Task: estimate the DFT-r2SCAN result for a (110)-oriented orthorhombic RhPdAgO4 surface (#74) (terminated by half a layer of Ag over 2 O, from the bulk band edges).
Answer: electron affinity (EA) 4.92 eV

Task: estimate the DFT-HSE06 result for a (2-1-12)-oriented trigonal SnSrTeO6 surface (#149) (terminated by O over O and SrSnTeO2, from the bulk band edges).
Answer: valence band maximum below the vacuum level 7.95 eV

Task: estimate the DFT-HSE06 result for the (10-14) surface of MgPdO3 (R3c) (ending in half a plane of O over O and Mg, from the bulk band edges).
Answer: valence band maximum below the vacuum level 8.03 eV

Task: estimate the r2SCAN with HSE06 band edges result for Te on the C site in 4H-SiC (site 2a at 0 0 0.19, in the growth that favours it most).
Answer: formation energy at the VBM for charge state +2 3.37 eV